Calculated properties

r²SCAN run on CdI₂, 2D slab, -1% equibiaxial in-plane strain (remark: doubtful) finished: harmonic average of the effective mass of holes over crystal directions = 0.810 m₀
LDA run on PbZrO₃ (Amm2, no. 38) finished: harmonic average of the effective mass of holes over crystal directions = 0.540 m₀